* HfTaAl (P63/mmc): DFT-PBEsol V/N 18 Å^3/atom
* tetragonal N2NiSn (I-42d): MACE-MPA-0 (machine-learned potential) formation energy per atom 0.4 eV/atom
* monoclinic strontium peroxide (SrO2) (C2/c), +2.25% [010]/[001] shear strain: DFT (r2SCAN) calculated VBM–CBM gap 3.5 eV
* triclinic C8H6N2O2S4 (P-1), P = 1.5 GPa: DFT (LDA) calculated VBM–CBM gap 0.9 eV